Simulation summary

[RPBE//rev-vdW-DF2] Mo deposition via MoF5(g) + 5/4 SiH4(g) → Mo(s) + 5/4 SiF4(g) + 5/2 H2(g) (remark: this method missed its lab check, putting depositions too far uphill): ΔE_elec of reaction = -5.12 eV, reaction Gibbs energy at 200 °C with all gaseous species at partial pressures of 1 bar = -5.64 eV, reaction Gibbs energy at 300 °C with all gaseous species at partial pressures of 1 bar = -5.74 eV, reaction Gibbs energy at 400 °C with all gaseous species at partial pressures of 1 bar = -5.84 eV
[RPBE//rev-vdW-DF2] reaction 3/2 NiAl(s) + Ni(EtCp)2(g) → 1/2 Ni5Al3(s) + 19/2 C(s) + 9/2 CH4(g) (remark: this method missed its lab check, putting depositions too far uphill): ΔE_elec of reaction = -5.11 eV, reaction Gibbs energy at 200 °C with all gaseous species at partial pressures of 1 bar = -7.14 eV, reaction Gibbs energy at 300 °C with all gaseous species at partial pressures of 1 bar = -7.51 eV, reaction Gibbs energy at 400 °C with all gaseous species at partial pressures of 1 bar = -7.86 eV
[rev-vdW-DF2] reaction Ti(N(CH3)2)3Cp(g) + 2 [Al(N(CH3)2)3]2(g) → Al3Ti(s) + AlCp(g) + 15 CH3NCH2(g) + 15/2 H2(g) (remark: this method missed its lab check, putting depositions too far uphill): ΔE_elec of reaction = 26.25 eV, reaction Gibbs energy at 200 °C with all gaseous species at partial pressures of 1 bar = 8.25 eV, reaction Gibbs energy at 300 °C with all gaseous species at partial pressures of 1 bar = 5.10 eV, reaction Gibbs energy at 400 °C with all gaseous species at partial pressures of 1 bar = 1.93 eV
[optB88-vdW//rev-vdW-DF2] reaction Co(acac)3(g) + Al(C2H5)3(g) → CoAl(s) + 15/2 C2H4(g) + 6 CO(g) + 3 H2(g), acac: acetylacetonate (remark: this method missed its lab check, putting depositions too far uphill): ΔE_elec of reaction = 12.42 eV, reaction Gibbs energy at 200 °C with all gaseous species at partial pressures of 1 bar = 0.53 eV, reaction Gibbs energy at 300 °C with all gaseous species at partial pressures of 1 bar = -1.62 eV, reaction Gibbs energy at 400 °C with all gaseous species at partial pressures of 1 bar = -3.76 eV
[rev-vdW-DF2] deposition of TaSi2(s) from TaI5(g) and 13/12 Si3H8(g), releasing 5/4 SiI4(g) and 13/3 H2(g) (remark: this method missed its lab check, putting depositions too far uphill): ΔE_elec of reaction = -1.93 eV, reaction Gibbs energy at 200 °C with all gaseous species at partial pressures of 1 bar = -3.66 eV, reaction Gibbs energy at 300 °C with all gaseous species at partial pressures of 1 bar = -3.98 eV, reaction Gibbs energy at 400 °C with all gaseous species at partial pressures of 1 bar = -4.30 eV
[RPBE//rev-vdW-DF2] reaction Ir(acac)3(g) + AlCl3(g) + 12 H2(g) → IrAl(s) + 15/2 C2H4(g) + 3 HCl(g) + 6 H2O(g), acac: acetylacetonate (remark: this method missed its lab check, putting depositions too far uphill): ΔE_elec of reaction = -0.97 eV, reaction Gibbs energy at 200 °C with all gaseous species at partial pressures of 1 bar = -3.13 eV, reaction Gibbs energy at 300 °C with all gaseous species at partial pressures of 1 bar = -3.83 eV, reaction Gibbs energy at 400 °C with all gaseous species at partial pressures of 1 bar = -4.49 eV
[rev-vdW-DF2] reaction 4 RuSi(s) + [RuCl2(CO)3]2(g) → 3 SiO2(s) + 6 Ru(s) + 6 C(s) + SiCl4(g) (remark: this method missed its lab check, putting depositions too far uphill): ΔE_elec of reaction = -14.03 eV, reaction Gibbs energy at 200 °C with all gaseous species at partial pressures of 1 bar = -12.64 eV, reaction Gibbs energy at 300 °C with all gaseous species at partial pressures of 1 bar = -12.37 eV, reaction Gibbs energy at 400 °C with all gaseous species at partial pressures of 1 bar = -12.09 eV
[r2SCAN+rVV10//rev-vdW-DF2] reaction Rh(EtCp)(chd)(g) + 9/4 CH3CH2OH(g) → Rh(s) + 9/4 CH2CO(g) + 13/2 C2H4(g), chd: 1,3-cyclohexadiene (remark: this method missed its lab check, putting depositions too far uphill): ΔE_elec of reaction = 7.11 eV, reaction Gibbs energy at 200 °C with all gaseous species at partial pressures of 1 bar = 1.91 eV, reaction Gibbs energy at 300 °C with all gaseous species at partial pressures of 1 bar = 0.96 eV, reaction Gibbs energy at 400 °C with all gaseous species at partial pressures of 1 bar = 0.03 eV
[rev-vdW-DF2] reaction Mo((CH3)3CN)2(N(CH3)2)2(g) + 2 SiH4(g) → MoSi2(s) + 2 CH3C(CH2)CH3(g) + 2 CH3NCH2(g) + 3 H2(g) + 2 NH3(g) (remark: this method missed its lab check, putting depositions too far uphill): ΔE_elec of reaction = 0.47 eV, reaction Gibbs energy at 200 °C with all gaseous species at partial pressures of 1 bar = -3.82 eV, reaction Gibbs energy at 300 °C with all gaseous species at partial pressures of 1 bar = -4.65 eV, reaction Gibbs energy at 400 °C with all gaseous species at partial pressures of 1 bar = -5.50 eV
[RPBE//rev-vdW-DF2] reaction Pt(acac)2(g) + 3 SiH2Cl2(g) → PtSi(s) + 2 CH3C(O)CHCCH2(g) + 2 SiCl2(g) + H2(g) + 2 HCl(g) + 2 H2O(g), acac: acetylacetonate (remark: this method missed its lab check, putting depositions too far uphill): ΔE_elec of reaction = 4.57 eV, reaction Gibbs energy at 200 °C with all gaseous species at partial pressures of 1 bar = 0.40 eV, reaction Gibbs energy at 300 °C with all gaseous species at partial pressures of 1 bar = -0.41 eV, reaction Gibbs energy at 400 °C with all gaseous species at partial pressures of 1 bar = -1.21 eV
[rev-vdW-DF2] reaction IrCl(CO)3(g) + Al(CH3)2Cl(g) + 1/2 H2(g) → Ir(s) + Al(CH3)Cl2(g) + 3 CO(g) + CH4(g) (remark: this method missed its lab check, putting depositions too far uphill): ΔE_elec of reaction = 0.25 eV, reaction Gibbs energy at 200 °C with all gaseous species at partial pressures of 1 bar = -1.34 eV, reaction Gibbs energy at 300 °C with all gaseous species at partial pressures of 1 bar = -1.65 eV, reaction Gibbs energy at 400 °C with all gaseous species at partial pressures of 1 bar = -1.96 eV
[RPBE//rev-vdW-DF2] reaction Ru(acac)2(CO)2(g) + SiH3CH3(g) → RuSi(s) + 7/5 CH2CCCCH2(g) + 6 CO(g) + 36/5 H2(g), acac: acetylacetonate (remark: this method missed its lab check, putting depositions too far uphill): ΔE_elec of reaction = 11.49 eV, reaction Gibbs energy at 200 °C with all gaseous species at partial pressures of 1 bar = 1.18 eV, reaction Gibbs energy at 300 °C with all gaseous species at partial pressures of 1 bar = -0.59 eV, reaction Gibbs energy at 400 °C with all gaseous species at partial pressures of 1 bar = -2.37 eV
[RPBE//rev-vdW-DF2] reaction Ti(CH3CH(CH3)O)4(g) + Al(CH3CH(CH2)CH3)3(g) → TiAl(s) + 47/16 CH3C(CH2)CH3(g) + 15/4 CH3CH(CH3)OH(g) + 1/4 CH3CHCH2(g) + 1/4 CO(g) (remark: this method missed its lab check, putting depositions too far uphill): ΔE_elec of reaction = 4.74 eV, reaction Gibbs energy at 200 °C with all gaseous species at partial pressures of 1 bar = 0.59 eV, reaction Gibbs energy at 300 °C with all gaseous species at partial pressures of 1 bar = -0.21 eV, reaction Gibbs energy at 400 °C with all gaseous species at partial pressures of 1 bar = -1.01 eV
[optB88-vdW//rev-vdW-DF2] the reaction [RuF5]2(g) + 11 SiH2I2(g) → Ru2Si3(s) + 5/2 SiF4(g) + 11/2 SiI4(g) + 11 H2(g) (remark: this method missed its lab check, putting depositions too far uphill): ΔE_elec of reaction = -22.65 eV, reaction Gibbs energy at 200 °C with all gaseous species at partial pressures of 1 bar = -25.52 eV, reaction Gibbs energy at 300 °C with all gaseous species at partial pressures of 1 bar = -26.04 eV, reaction Gibbs energy at 400 °C with all gaseous species at partial pressures of 1 bar = -26.58 eV
[optB88-vdW//rev-vdW-DF2] reaction 1/2 [RhCl(CO)2]2(g) + 2 AlI3(g) → RhAl(s) + AlClI2(g) + 2 CO(g) + 2 I2(g) (remark: this method missed its lab check, putting depositions too far uphill): ΔE_elec of reaction = 2.24 eV, reaction Gibbs energy at 200 °C with all gaseous species at partial pressures of 1 bar = 0.58 eV, reaction Gibbs energy at 300 °C with all gaseous species at partial pressures of 1 bar = 0.26 eV, reaction Gibbs energy at 400 °C with all gaseous species at partial pressures of 1 bar = -0.05 eV
[RPBE//rev-vdW-DF2] reaction IrH(PF3)4(g) + 1/2 Si2Cl6(g) + H2(g) → IrSi(s) + 4 PF3(g) + 3 HCl(g) (remark: this method missed its lab check, putting depositions too far uphill): ΔE_elec of reaction = 2.40 eV, reaction Gibbs energy at 200 °C with all gaseous species at partial pressures of 1 bar = -1.23 eV, reaction Gibbs energy at 300 °C with all gaseous species at partial pressures of 1 bar = -1.92 eV, reaction Gibbs energy at 400 °C with all gaseous species at partial pressures of 1 bar = -2.60 eV